Computed values

Ta4InBi3O16 [P1] | HSE06 hybrid DFT | net magnetic moment 0.0 μB per atom